Relaxed structures from a DFT study of W substituting for Ru at the coincidence interface of RuAl(110) with Ti-terminated TiN(111)

They can include metastable forms and reference structures, such as a clean host or a free molecule. Learned potentials proposed many of the starting structures, and made any amorphous part.

A periodic cell (Al78N63Ru77Ti84W), relaxed in r2SCAN with the first 68 atoms held:
303
Lattice="-2.9827 8.4365 0 -17.8964 -4.2182 0 0.049 0.2962 22.4024" pbc="T T T"
N -12.57 -0.913 18.349
N -15.535 -0.338 18.343
N -14.607 4.693 18.337
N -14.542 -3.151 18.364
N -17.485 -2.55 18.403
N -9.612 -1.518 18.416
N -18.515 0.248 18.357
N -7.617 0.705 18.439
N -10.617 1.309 18.4
N -13.598 1.882 18.378
N -16.556 2.457 18.387
N -19.497 3.048 18.406
N -8.658 3.514 18.415
N -11.647 4.104 18.364
N -3.623 5.074 18.389
N -6.622 5.694 18.447
N -4.571 7.875 18.431
N -4.587 0.071 18.464
N -2.596 2.283 18.455
N -5.631 2.909 18.454
N -9.627 6.313 18.472
Ti -12.896 -2.577 19.523
Ti -15.791 -1.997 19.533
Ti -11.995 2.434 19.497
Ti -0.883 2.808 19.515
Ti -14.958 3.036 19.514
Ti -12.997 5.222 19.54
Ti -4.922 6.165 19.546
Ti -7.98 -0.923 19.558
Ti -10.929 -0.317 19.562
Ti -13.887 0.222 19.587
Ti -2.849 0.608 19.623
Ti -16.855 0.752 19.596
Ti -5.904 1.201 19.615
Ti -8.972 1.828 19.593
Ti -3.946 3.429 19.582
Ti -17.883 3.623 19.553
Ti -7.011 4.033 19.61
Ti -10.038 4.619 19.611
Ti -1.94 5.539 19.564
Ti -7.95 6.827 19.589
Ti -2.895 8.449 19.572
Ru -15.34 4.634 21.64
Ru -18.453 4.808 21.649
Ru -12.335 0.42 21.672
Ru -9.36 0.365 21.673
Ru -15.378 0.53 21.69
Ru -18.414 0.641 21.697
Ru -0.652 0.641 21.748
Ru -12.19 4.625 21.726
Ru -3.452 4.836 21.716
Ru -6.486 0.363 21.788
Ru -9.165 4.659 21.817
Ru -6.302 4.822 21.774
Al -10.859 -1.746 21.929
Al -13.932 -1.593 21.899
Al -17.003 -1.483 21.92
Ru -3.638 0.549 21.852
Al -13.752 2.548 21.922
Al -10.732 2.527 21.921
Al -16.845 2.63 21.941
Al -7.798 2.546 21.99
Al -4.996 2.647 22.024
Al -2.088 2.718 21.974
Al -19.919 2.755 21.967
Al -10.791 6.669 22.092
Al -4.99 6.977 22.1
Al -7.888 6.814 22.215
Al -16.889 4.429 1.447
Al -16.964 -3.956 1.525
Ru -15.443 -1.883 1.531
Ru -12.418 -1.932 1.525
Al -16.938 0.24 1.517
Al -13.91 0.185 1.492
Al -10.905 0.157 1.505
Ru -15.395 2.302 1.538
Al -13.889 4.378 1.502
Ru -9.43 -1.964 1.603
Ru -18.444 -1.844 1.588
Al -7.961 0.174 1.598
Al -5.051 0.222 1.638
Al -2.038 0.271 1.613
Ru -12.385 2.271 1.555
Ru -9.416 2.278 1.6
Ru -6.47 2.317 1.641
Ru -18.421 2.354 1.556
Ru -3.516 2.359 1.629
Al -10.888 4.363 1.596
Al -4.962 4.455 1.634
Al -2.03 4.48 1.558
Ru -3.508 6.597 1.638
Al -7.906 4.407 1.664
Ru -9.448 6.489 1.732
Ru -6.465 6.566 1.737
Al -13.909 -1.895 3.644
Ru -15.42 0.199 3.608
Ru -12.412 0.198 3.61
Ru -18.345 4.434 3.553
Ru -15.407 4.415 3.614
Al -16.918 -1.897 3.678
Al -10.935 -1.915 3.685
Ru -18.42 0.202 3.676
Ru -9.442 0.194 3.672
Ru -6.486 0.204 3.741
Ru -3.551 0.223 3.677
Ru -0.515 0.229 3.7
Al -19.885 2.33 3.716
Al -16.906 2.298 3.663
Al -13.921 2.301 3.658
Al -10.926 2.305 3.703
Al -2.014 2.328 3.746
Ru -12.433 4.403 3.665
Ru -9.451 4.409 3.731
Ru -6.46 4.438 3.749
Ru -3.48 4.463 3.743
Al -7.953 2.317 3.763
Al -4.991 2.343 3.776
Al -10.957 6.522 3.782
Al -7.972 6.526 3.836
Al -4.965 6.55 3.807
Al -19.682 4.416 5.564
Al -16.915 0.177 5.72
Al -13.92 0.212 5.672
Al -10.931 0.22 5.731
Al -2.184 0.209 5.664
Al -16.897 4.416 5.731
Ru -15.397 -1.904 5.757
Ru -12.424 -1.895 5.764
Ru -9.461 -1.884 5.84
Al -7.963 0.225 5.831
Ru -18.397 2.279 5.81
Ru -15.427 2.313 5.763
Ru -12.441 2.336 5.776
Ru -9.462 2.338 5.844
Al -13.938 4.433 5.755
Al -10.963 4.443 5.808
Al -1.988 4.406 5.82
Al -4.988 0.217 5.863
Ru -6.475 2.328 5.893
Ru -3.493 2.33 5.875
Al -7.977 4.435 5.85
Al -4.979 4.438 5.858
Ru -6.473 6.526 5.903
Ru -9.468 6.551 5.898
Ru -18.389 -2.123 5.997
Ru -3.472 6.71 6.031
W -0.425 0.172 7.652
Al -13.881 -1.9 7.833
Ru -15.391 0.225 7.789
Ru -12.439 0.259 7.777
Al -13.97 2.368 7.85
Al -10.952 -1.867 7.909
Al -16.727 -1.841 7.934
Ru -18.352 0.107 7.89
Ru -9.473 0.266 7.908
Al -16.923 2.296 7.895
Al -11.001 2.384 7.913
Ru -18.5 4.385 7.889
Ru -15.454 4.437 7.875
Ru -12.474 4.475 7.914
Ru -6.46 0.241 7.991
Ru -3.368 0.183 7.982
Al -19.768 2.145 8.034
Al -8.008 2.348 8.004
Al -4.966 2.305 8.025
Al -2.064 2.362 8.026
Ru -6.513 4.407 7.98
Ru -3.492 4.42 7.959
Ru -9.504 4.472 7.957
Al -10.973 6.591 8.004
Al -7.976 6.556 8.022
Al -5.054 6.424 8.066
Al -13.926 0.235 9.712
Al -16.829 0.061 9.848
Al -11.044 0.37 9.819
Al -16.856 4.38 9.891
Al -14.041 4.497 9.922
Al -1.845 0.081 10.028
Al -4.908 0.2 10.011
Al -7.997 0.348 9.982
Al -19.723 4.293 10.028
Al -1.926 4.287 9.957
Al -5.012 4.401 9.992
Al -11.103 4.517 9.994
Al -8.096 4.488 9.999
Ru -18.206 -2.072 10.114
Ru -15.197 -1.949 10.07
Ru -12.364 -1.761 10.125
Ru -15.529 2.226 10.146
Ru -12.666 2.389 10.101
Ru -9.491 -1.758 10.242
Ru -18.373 2.172 10.202
Ru -9.651 2.412 10.188
Ru -3.431 6.407 10.208
Ru -6.469 6.508 10.241
Ru -9.499 6.625 10.246
Ru -3.39 2.243 10.275
Ru -6.506 2.398 10.276
Ti -12.95 -2.583 12.302
Ti -16.008 -1.991 12.297
Ti -13.888 0.229 12.33
Ti -11.796 2.436 12.307
Ti -1.042 2.821 12.321
Ti -14.821 3.024 12.307
Ti -12.865 5.227 12.32
Ti -4.982 6.303 12.332
Ti -7.955 6.833 12.339
Ti -7.925 -1.066 12.353
Ti -10.873 -0.457 12.356
Ti -3.067 0.61 12.393
Ti -16.91 0.902 12.384
Ti -5.955 1.195 12.394
Ti -8.837 1.833 12.374
Ti -3.952 3.433 12.376
Ti -17.892 3.64 12.354
Ti -6.879 4.02 12.405
Ti -9.843 4.621 12.419
Ti -1.999 5.742 12.35
Ti -3.067 8.467 12.425
N -12.209 0.742 13.444
N -16.262 -3.66 13.474
N -11.237 -2.085 13.476
N -14.269 -1.451 13.453
N -17.267 -0.815 13.478
N -9.241 0.136 13.498
N -1.374 1.176 13.515
N -15.21 1.365 13.474
N -18.217 1.986 13.53
N -13.178 3.541 13.501
N -2.333 4.008 13.506
N -16.204 4.149 13.465
N -5.282 4.598 13.534
N -8.24 5.172 13.541
N -11.22 5.746 13.516
N -6.285 -0.47 13.568
N -4.312 1.77 13.556
N -7.229 2.362 13.579
N -10.188 2.951 13.551
N -3.323 6.806 13.566
N -6.303 7.39 13.579
Ti -14.587 -3.133 14.648
Ti -17.565 -2.515 14.688
Ti -9.573 -1.545 14.701
Ti -12.572 -0.93 14.675
Ti -15.572 -0.32 14.671
Ti -18.568 0.301 14.698
Ti -7.613 0.676 14.743
Ti -10.568 1.275 14.691
Ti -13.54 1.862 14.658
Ti -2.641 2.297 14.721
Ti -16.532 2.494 14.683
Ti -19.526 3.114 14.714
Ti -11.565 4.093 14.726
Ti -14.567 4.701 14.674
Ti -3.639 5.134 14.721
Ti -6.616 5.708 14.73
Ti -9.579 6.296 14.735
Ti -4.643 0.085 14.776
Ti -5.606 2.893 14.763
Ti -8.572 3.498 14.767
Ti -4.634 7.932 14.755
N -12.905 -2.605 15.909
N -15.884 -2.003 15.924
N -10.921 -0.391 15.935
N -13.902 0.207 15.911
N -16.88 0.807 15.929
N -11.911 2.414 15.935
N -14.893 3.014 15.917
N -17.874 3.626 15.935
N -12.909 5.235 15.937
N -7.934 -0.99 15.981
N -2.972 0.625 15.996
N -5.949 1.224 16.009
N -8.928 1.82 15.979
N -0.977 2.824 15.955
N -3.963 3.431 15.985
N -6.943 4.042 16.002
N -9.926 4.641 15.982
N -1.97 5.637 15.96
N -4.957 6.248 15.991
N -7.936 6.848 16.008
N -2.965 8.454 15.964
Ti -14.213 -1.465 17.146
Ti -13.265 3.558 17.15
Ti -11.24 -2.057 17.171
Ti -17.206 -0.875 17.169
Ti -6.282 -0.45 17.242
Ti -9.281 0.164 17.214
Ti -12.26 0.759 17.183
Ti -1.291 1.14 17.23
Ti -15.222 1.345 17.191
Ti -18.197 1.922 17.199
Ti -7.271 2.355 17.242
Ti -10.272 2.962 17.191
Ti -2.312 3.941 17.208
Ti -16.231 4.163 17.157
Ti -5.304 4.565 17.239
Ti -19.194 4.759 17.195
Ti -11.268 5.78 17.224
Ti -3.27 6.755 17.216
Ti -6.265 7.378 17.248
Ti -4.267 1.754 17.273
Ti -8.296 5.193 17.259

A periodic cell (Al78N63Ru77Ti84W), relaxed in r2SCAN with the first 68 atoms held:
303
Lattice="-2.9827 8.4365 0 -17.8964 -4.2182 0 0.049 0.2962 22.4024" pbc="T T T"
N -12.57 -0.913 18.349
N -15.535 -0.338 18.343
N -14.607 4.693 18.337
N -14.542 -3.151 18.364
N -17.485 -2.55 18.403
N -9.612 -1.518 18.416
N -18.515 0.248 18.357
N -7.617 0.705 18.439
N -10.617 1.309 18.4
N -13.598 1.882 18.378
N -16.556 2.457 18.387
N -19.497 3.048 18.406
N -8.658 3.514 18.415
N -11.647 4.104 18.364
N -3.623 5.074 18.389
N -6.622 5.694 18.447
N -4.571 7.875 18.431
N -4.587 0.071 18.464
N -2.596 2.283 18.455
N -5.631 2.909 18.454
N -9.627 6.313 18.472
Ti -12.896 -2.577 19.523
Ti -15.791 -1.997 19.533
Ti -11.995 2.434 19.497
Ti -0.883 2.808 19.515
Ti -14.958 3.036 19.514
Ti -12.997 5.222 19.54
Ti -4.922 6.165 19.546
Ti -7.98 -0.923 19.558
Ti -10.929 -0.317 19.562
Ti -13.887 0.222 19.587
Ti -2.849 0.608 19.623
Ti -16.855 0.752 19.596
Ti -5.904 1.201 19.615
Ti -8.972 1.828 19.593
Ti -3.946 3.429 19.582
Ti -17.883 3.623 19.553
Ti -7.011 4.033 19.61
Ti -10.038 4.619 19.611
Ti -1.94 5.539 19.564
Ti -7.95 6.827 19.589
Ti -2.895 8.449 19.572
Ru -15.34 4.634 21.64
Ru -18.453 4.808 21.649
Ru -12.335 0.42 21.672
Ru -9.36 0.365 21.673
Ru -15.378 0.53 21.69
Ru -18.414 0.641 21.697
Ru -0.652 0.641 21.748
Ru -12.19 4.625 21.726
Ru -3.452 4.836 21.716
Ru -6.486 0.363 21.788
Ru -9.165 4.659 21.817
Ru -6.302 4.822 21.774
Al -10.859 -1.746 21.929
Al -13.932 -1.593 21.899
Al -17.003 -1.483 21.92
Ru -3.638 0.549 21.852
Al -13.752 2.548 21.922
Al -10.732 2.527 21.921
Al -16.845 2.63 21.941
Al -7.798 2.546 21.99
Al -4.996 2.647 22.024
Al -2.088 2.718 21.974
Al -19.919 2.755 21.967
Al -10.791 6.669 22.092
Al -4.99 6.977 22.1
Al -7.888 6.814 22.215
Al -16.955 -3.956 1.532
Ru -15.447 -1.883 1.532
Ru -12.423 -1.938 1.525
Al -16.936 0.243 1.503
Al -13.907 0.185 1.49
Al -10.907 0.154 1.51
Ru -15.397 2.305 1.531
Ru -12.381 2.269 1.546
Al -16.917 4.432 1.485
Al -13.887 4.378 1.501
Al -2.032 4.48 1.542
Ru -9.428 -1.964 1.6
Ru -18.444 -1.845 1.585
Al -7.955 0.172 1.601
Al -2.046 0.266 1.623
Ru -9.411 2.276 1.595
Ru -6.462 2.308 1.645
Ru -18.428 2.358 1.551
Ru -3.511 2.352 1.632
Al -10.882 4.363 1.596
Al -4.969 4.449 1.622
Ru -3.512 6.595 1.632
Al -5.016 0.216 1.677
Al -7.9 4.403 1.663
Ru -9.44 6.491 1.734
Ru -6.461 6.563 1.74
Al -13.924 -1.91 3.644
Ru -18.42 0.215 3.641
Ru -15.422 0.201 3.6
Ru -12.418 0.187 3.612
Al -16.92 2.317 3.633
Al -13.908 2.3 3.632
Ru -18.405 4.434 3.627
Ru -15.411 4.415 3.612
Al -16.921 -1.898 3.678
Al -10.933 -1.919 3.681
Ru -9.438 0.189 3.672
Ru -6.476 0.2 3.748
Ru -0.511 0.226 3.691
Al -19.905 2.33 3.698
Al -10.915 2.299 3.687
Al -2.011 2.324 3.739
Ru -12.424 4.404 3.659
Ru -9.438 4.41 3.733
Ru -3.489 4.437 3.708
Ru -3.493 0.217 3.754
Al -7.951 2.309 3.76
Al -4.98 2.32 3.778
Ru -6.455 4.428 3.755
Al -10.951 6.52 3.778
Al -7.957 6.533 3.837
Al -4.964 6.544 3.808
Al -16.916 0.186 5.702
Al -13.938 0.2 5.681
Al -10.925 0.214 5.729
Ru -15.423 2.309 5.707
Ru -12.429 2.328 5.742
Al -16.903 4.418 5.728
Al -13.928 4.431 5.742
Ru -18.396 -1.932 5.819
Ru -15.411 -1.917 5.761
Ru -12.423 -1.901 5.762
Ru -9.454 -1.89 5.835
Al -7.966 0.219 5.834
Al -1.981 0.19 5.835
Ru -18.418 2.29 5.755
Ru -9.455 2.336 5.841
Al -19.873 4.412 5.772
Al -10.957 4.438 5.808
Al -1.995 4.394 5.789
Al -4.98 0.206 5.869
Ru -6.471 2.323 5.894
Ru -3.483 2.296 5.879
Al -7.969 4.433 5.859
Al -4.964 4.416 5.858
Ru -9.464 6.546 5.899
Ru -6.462 6.529 5.906
Ru -3.462 6.512 5.861
Al -16.93 2.291 7.737
Al -13.954 2.323 7.741
Al -13.889 -1.919 7.819
Ru -15.447 0.191 7.817
Ru -12.443 0.246 7.765
Al -16.862 -1.991 7.882
Al -10.941 -1.865 7.898
Ru -18.372 0.129 7.869
Ru -0.454 0.121 7.93
Ru -9.475 0.273 7.916
Al -11.014 2.375 7.901
Ru -18.362 4.378 7.878
Ru -15.409 4.409 7.883
Ru -12.475 4.455 7.915
Ru -6.476 0.24 7.989
Ru -3.456 0.173 7.979
Al -19.831 2.246 7.956
Al -1.949 2.242 7.976
Al -4.964 2.304 8.025
Al -8.001 2.361 8.005
Ru -6.485 4.429 7.975
Ru -3.447 4.375 7.959
Ru -9.506 4.463 7.963
Al -7.978 6.547 8.021
Al -4.942 6.481 8
Al -10.978 6.585 8.002
Al -13.914 0.124 9.686
Al -11.068 0.385 9.819
Al -16.91 -0.088 9.86
Al -19.718 4.268 9.949
Al -16.831 4.505 9.899
Al -14.021 4.565 9.938
Al -1.866 0.042 9.994
Al -4.915 0.193 10.019
Al -7.991 0.355 9.984
Al -1.879 4.282 9.957
Al -4.979 4.404 9.97
Al -11.122 4.506 9.999
Al -8.093 4.482 9.994
Ru -15.242 -1.958 10.063
Ru -12.352 -1.752 10.121
Ru -18.161 2.191 10.098
W -15.569 2.214 10.052
Ru -12.839 2.368 10.085
Ru -18.243 -2.131 10.182
Ru -9.486 -1.748 10.244
Ru -9.68 2.406 10.185
Ru -3.369 6.379 10.218
Ru -6.449 6.492 10.224
Ru -9.496 6.618 10.244
Ru -3.384 2.234 10.264
Ru -6.505 2.409 10.272
Ti -12.951 -2.576 12.306
Ti -16.011 -1.985 12.307
Ti -13.891 0.233 12.325
Ti -11.81 2.442 12.296
Ti -17.896 3.648 12.338
Ti -12.859 5.239 12.336
Ti -4.976 6.303 12.32
Ti -7.947 6.832 12.328
Ti -7.919 -1.06 12.355
Ti -10.863 -0.455 12.355
Ti -3.054 0.617 12.379
Ti -16.886 0.901 12.39
Ti -5.951 1.199 12.391
Ti -8.837 1.839 12.371
Ti -1.036 2.828 12.353
Ti -14.843 3.055 12.383
Ti -3.946 3.432 12.359
Ti -6.875 4.021 12.402
Ti -9.843 4.623 12.412
Ti -1.995 5.741 12.361
Ti -3.065 8.477 12.398
N -12.211 0.748 13.432
N -16.265 -3.656 13.471
N -11.238 -2.079 13.481
N -14.269 -1.444 13.453
N -17.262 -0.814 13.494
N -9.239 0.143 13.495
N -1.371 1.174 13.52
N -15.214 1.367 13.495
N -4.306 1.771 13.55
N -18.212 1.99 13.517
N -10.191 2.954 13.541
N -13.169 3.547 13.499
N -2.338 4.015 13.507
N -16.225 4.163 13.48
N -5.278 4.599 13.527
N -8.238 5.174 13.535
N -11.217 5.749 13.517
N -6.28 -0.468 13.564
N -7.227 2.364 13.575
N -3.32 6.809 13.557
N -6.299 7.393 13.571
Ti -14.58 -3.132 14.645
Ti -17.564 -2.519 14.691
Ti -9.572 -1.539 14.703
Ti -12.573 -0.924 14.673
Ti -15.57 -0.315 14.68
Ti -18.565 0.306 14.704
Ti -7.613 0.68 14.742
Ti -10.568 1.277 14.687
Ti -13.538 1.865 14.663
Ti -2.643 2.301 14.724
Ti -16.55 2.499 14.696
Ti -19.529 3.117 14.71
Ti -11.571 4.093 14.723
Ti -14.565 4.704 14.683
Ti -3.64 5.132 14.717
Ti -6.615 5.71 14.726
Ti -9.575 6.296 14.732
Ti -4.632 7.931 14.75
Ti -4.641 0.086 14.769
Ti -5.605 2.895 14.758
Ti -8.572 3.5 14.763
N -12.907 -2.601 15.913
N -15.884 -2 15.927
N -10.919 -0.388 15.934
N -13.9 0.209 15.915
N -16.882 0.809 15.934
N -11.911 2.415 15.935
N -14.894 3.018 15.921
N -17.878 3.629 15.937
N -12.907 5.238 15.94
N -7.932 -0.988 15.98
N -2.971 0.625 15.993
N -5.947 1.225 16.006
N -8.928 1.822 15.977
N -0.977 2.825 15.957
N -3.964 3.432 15.984
N -6.944 4.043 15.998
N -9.924 4.642 15.98
N -1.971 5.639 15.958
N -4.957 6.249 15.987
N -7.934 6.85 16.004
N -2.966 8.452 15.962
Ti -11.24 -2.056 17.17
Ti -14.213 -1.463 17.151
Ti -17.208 -0.874 17.172
Ti -6.282 -0.45 17.24
Ti -9.28 0.165 17.214
Ti -12.26 0.76 17.183
Ti -1.291 1.14 17.229
Ti -15.221 1.346 17.191
Ti -18.198 1.922 17.201
Ti -7.27 2.356 17.239
Ti -10.271 2.963 17.188
Ti -13.265 3.56 17.156
Ti -2.313 3.942 17.209
Ti -16.231 4.164 17.161
Ti -5.304 4.565 17.236
Ti -19.193 4.759 17.193
Ti -11.267 5.782 17.224
Ti -3.271 6.756 17.215
Ti -6.266 7.378 17.247
Ti -4.267 1.754 17.272
Ti -8.295 5.194 17.259

A periodic cell (Al78N63Ru77Ti84W), relaxed in r2SCAN with the first 68 atoms held:
303
Lattice="-2.9827 8.4365 0 -17.8964 -4.2182 0 0.049 0.2962 22.4024" pbc="T T T"
N -12.57 -0.913 18.349
N -15.535 -0.338 18.343
N -14.607 4.693 18.337
N -14.542 -3.151 18.364
N -17.485 -2.55 18.403
N -9.612 -1.518 18.416
N -18.515 0.248 18.357
N -7.617 0.705 18.439
N -10.617 1.309 18.4
N -13.598 1.882 18.378
N -16.556 2.457 18.387
N -19.497 3.048 18.406
N -8.658 3.514 18.415
N -11.647 4.104 18.364
N -3.623 5.074 18.389
N -6.622 5.694 18.447
N -4.571 7.875 18.431
N -4.587 0.071 18.464
N -2.596 2.283 18.455
N -5.631 2.909 18.454
N -9.627 6.313 18.472
Ti -12.896 -2.577 19.523
Ti -15.791 -1.997 19.533
Ti -11.995 2.434 19.497
Ti -0.883 2.808 19.515
Ti -14.958 3.036 19.514
Ti -12.997 5.222 19.54
Ti -4.922 6.165 19.546
Ti -7.98 -0.923 19.558
Ti -10.929 -0.317 19.562
Ti -13.887 0.222 19.587
Ti -2.849 0.608 19.623
Ti -16.855 0.752 19.596
Ti -5.904 1.201 19.615
Ti -8.972 1.828 19.593
Ti -3.946 3.429 19.582
Ti -17.883 3.623 19.553
Ti -7.011 4.033 19.61
Ti -10.038 4.619 19.611
Ti -1.94 5.539 19.564
Ti -7.95 6.827 19.589
Ti -2.895 8.449 19.572
Ru -15.34 4.634 21.64
Ru -18.453 4.808 21.649
Ru -12.335 0.42 21.672
Ru -9.36 0.365 21.673
Ru -15.378 0.53 21.69
Ru -18.414 0.641 21.697
Ru -0.652 0.641 21.748
Ru -12.19 4.625 21.726
Ru -3.452 4.836 21.716
Ru -6.486 0.363 21.788
Ru -9.165 4.659 21.817
Ru -6.302 4.822 21.774
Al -10.859 -1.746 21.929
Al -13.932 -1.593 21.899
Al -17.003 -1.483 21.92
Ru -3.638 0.549 21.852
Al -13.752 2.548 21.922
Al -10.732 2.527 21.921
Al -16.845 2.63 21.941
Al -7.798 2.546 21.99
Al -4.996 2.647 22.024
Al -2.088 2.718 21.974
Al -19.919 2.755 21.967
Al -10.791 6.669 22.092
Al -4.99 6.977 22.1
Al -7.888 6.814 22.215
Al -16.953 -3.957 1.55
Ru -15.442 -1.888 1.53
Ru -12.42 -1.942 1.523
Al -16.944 0.241 1.497
Al -13.879 0.181 1.458
Al -10.907 0.152 1.508
Ru -15.392 2.305 1.538
Al -16.919 4.429 1.498
Al -13.887 4.378 1.504
Al -2.023 4.484 1.534
Ru -9.428 -1.964 1.602
Ru -18.442 -1.845 1.587
Al -7.959 0.171 1.598
Al -2.039 0.267 1.638
Ru -12.378 2.273 1.553
Ru -9.414 2.275 1.6
Ru -6.467 2.306 1.643
Ru -18.423 2.358 1.561
Ru -3.513 2.353 1.63
Al -10.881 4.364 1.595
Al -4.991 4.454 1.581
Ru -3.509 6.603 1.635
Al -5.015 0.217 1.678
Al -7.904 4.403 1.662
Ru -9.441 6.49 1.735
Ru -6.465 6.566 1.736
Ru -15.367 0.201 3.534
Ru -12.413 0.188 3.612
Ru -15.409 4.407 3.617
Ru -3.544 4.444 3.633
Al -16.911 -1.899 3.674
Al -13.913 -1.929 3.65
Al -10.937 -1.923 3.682
Ru -18.417 0.217 3.651
Ru -9.443 0.189 3.673
Ru -6.485 0.196 3.741
Ru -0.502 0.248 3.729
Al -19.895 2.331 3.725
Al -16.912 2.315 3.657
Al -13.902 2.311 3.656
Al -10.923 2.301 3.707
Al -2.01 2.327 3.741
Ru -18.405 4.413 3.659
Ru -12.419 4.405 3.66
Ru -9.44 4.41 3.733
Ru -6.46 4.429 3.748
Ru -3.497 0.226 3.753
Al -7.954 2.309 3.763
Al -4.992 2.31 3.781
Al -10.954 6.52 3.778
Al -7.954 6.538 3.837
Al -4.974 6.57 3.807
Al -16.731 0.192 5.522
Al -2.181 4.416 5.603
Al -13.926 0.196 5.678
Al -10.934 0.218 5.736
Al -16.899 4.401 5.739
Al -13.921 4.431 5.744
Ru -15.409 -1.942 5.768
Ru -12.42 -1.902 5.766
Ru -9.456 -1.887 5.835
Al -7.965 0.22 5.828
Al -1.985 0.214 5.843
Ru -15.417 2.318 5.759
Ru -12.442 2.327 5.776
Ru -9.454 2.337 5.848
Al -19.872 4.402 5.8
Al -10.959 4.433 5.806
Al -4.987 0.206 5.861
Ru -6.473 2.323 5.893
Ru -3.49 2.297 5.884
Al -7.963 4.436 5.857
Al -4.975 4.424 5.854
Ru -9.469 6.544 5.896
Ru -6.464 6.534 5.907
Ru -3.475 6.539 5.862
Ru -18.392 -1.746 5.982
Ru -18.394 2.108 5.964
W -18.384 0.154 7.603
Al -13.883 -1.914 7.834
Ru -15.528 0.161 7.794
Ru -12.462 0.245 7.781
Al -13.976 2.329 7.848
Al -10.932 -1.855 7.91
Ru -0.479 0.178 7.943
Ru -9.471 0.271 7.908
Al -16.804 2.379 7.941
Al -11.006 2.37 7.91
Ru -18.347 4.349 7.889
Ru -15.391 4.455 7.873
Ru -12.463 4.464 7.912
Al -16.77 -2.066 7.965
Ru -3.485 0.147 7.985
Ru -6.48 0.237 7.985
Al -4.965 2.307 8.024
Al -19.944 2.362 8.018
Al -7.989 2.362 8.008
Ru -6.465 4.43 7.975
Ru -3.34 4.38 7.951
Ru -9.499 4.461 7.957
Al -7.988 6.532 8.021
Al -4.944 6.489 8.005
Al -10.975 6.584 8.004
Al -2.049 2.161 8.053
Al -13.961 0.213 9.691
Al -11.045 0.365 9.815
Al -16.853 0.026 9.877
Al -16.809 4.386 9.906
Al -14.017 4.493 9.931
Al -1.873 0.065 10.01
Al -4.933 0.185 10.026
Al -7.989 0.352 9.985
Al -19.732 4.303 9.965
Al -1.915 4.267 10.003
Al -4.972 4.405 9.964
Al -11.106 4.505 9.996
Al -8.086 4.482 9.992
Ru -15.199 -1.973 10.071
Ru -12.359 -1.762 10.124
Ru -18.371 2.158 10.144
Ru -12.672 2.367 10.096
Ru -18.216 -2.058 10.179
Ru -9.485 -1.758 10.244
Ru -15.525 2.201 10.172
Ru -9.65 2.407 10.185
Ru -3.426 6.395 10.224
Ru -6.462 6.493 10.228
Ru -9.504 6.61 10.247
Ru -3.405 2.226 10.28
Ru -6.495 2.41 10.275
Ti -12.954 -2.577 12.304
Ti -16.009 -1.983 12.303
Ti -13.892 0.236 12.322
Ti -11.798 2.438 12.304
Ti -14.827 3.033 12.317
Ti -17.898 3.634 12.335
Ti -12.865 5.232 12.326
Ti -4.987 6.306 12.327
Ti -7.95 6.832 12.333
Ti -7.924 -1.063 12.354
Ti -10.875 -0.453 12.356
Ti -3.064 0.619 12.391
Ti -16.911 0.902 12.388
Ti -5.953 1.2 12.398
Ti -8.837 1.835 12.373
Ti -1.043 2.833 12.361
Ti -3.953 3.442 12.372
Ti -6.878 4.02 12.402
Ti -9.842 4.623 12.417
Ti -2.002 5.744 12.358
Ti -3.063 8.474 12.411
N -12.211 0.745 13.443
N -16.261 -3.657 13.466
N -11.238 -2.081 13.476
N -14.271 -1.445 13.453
N -17.266 -0.811 13.494
N -9.241 0.139 13.498
N -1.372 1.175 13.522
N -15.213 1.368 13.477
N -18.217 1.988 13.527
N -10.189 2.953 13.549
N -13.177 3.544 13.501
N -2.34 4.016 13.516
N -16.213 4.153 13.462
N -5.283 4.601 13.531
N -8.239 5.173 13.539
N -11.219 5.748 13.516
N -6.284 -0.468 13.567
N -4.311 1.774 13.557
N -7.229 2.364 13.579
N -3.325 6.813 13.563
N -6.304 7.394 13.577
Ti -14.589 -3.131 14.645
Ti -17.563 -2.516 14.692
Ti -9.574 -1.542 14.701
Ti -12.574 -0.927 14.674
Ti -15.572 -0.317 14.675
Ti -18.569 0.308 14.708
Ti -7.613 0.678 14.744
Ti -10.567 1.277 14.691
Ti -13.541 1.865 14.658
Ti -2.645 2.3 14.728
Ti -16.537 2.498 14.683
Ti -19.525 3.12 14.711
Ti -11.566 4.095 14.725
Ti -14.567 4.704 14.677
Ti -3.64 5.137 14.72
Ti -6.618 5.711 14.729
Ti -9.577 6.298 14.734
Ti -4.643 0.086 14.774
Ti -5.607 2.896 14.763
Ti -8.571 3.499 14.766
Ti -4.634 7.935 14.754
N -12.906 -2.603 15.909
N -15.884 -2.001 15.925
N -10.921 -0.389 15.934
N -13.901 0.209 15.911
N -16.88 0.811 15.932
N -11.911 2.415 15.934
N -14.894 3.016 15.917
N -17.875 3.628 15.934
N -12.909 5.237 15.937
N -7.934 -0.989 15.981
N -2.973 0.625 15.996
N -5.949 1.226 16.009
N -8.928 1.821 15.979
N -0.977 2.826 15.959
N -3.965 3.433 15.986
N -6.944 4.043 16.001
N -9.925 4.642 15.981
N -1.971 5.641 15.961
N -4.958 6.251 15.99
N -7.936 6.85 16.007
N -2.965 8.454 15.963
Ti -14.212 -1.464 17.146
Ti -11.241 -2.056 17.171
Ti -17.206 -0.874 17.171
Ti -6.282 -0.45 17.241
Ti -9.281 0.164 17.214
Ti -12.26 0.76 17.183
Ti -1.291 1.141 17.23
Ti -15.221 1.347 17.19
Ti -18.197 1.922 17.2
Ti -7.271 2.356 17.241
Ti -10.272 2.963 17.191
Ti -13.266 3.558 17.15
Ti -2.313 3.942 17.21
Ti -16.231 4.164 17.156
Ti -5.304 4.566 17.239
Ti -19.194 4.76 17.195
Ti -11.269 5.781 17.224
Ti -3.27 6.756 17.216
Ti -6.266 7.378 17.248
Ti -4.268 1.755 17.273
Ti -8.296 5.193 17.259
